## monoclinic Li₂Mg₂TlGaO₆ in C2
r2SCAN results
lowest zone-centre optic mode frequency (negative when imaginary): 127.2 cm⁻¹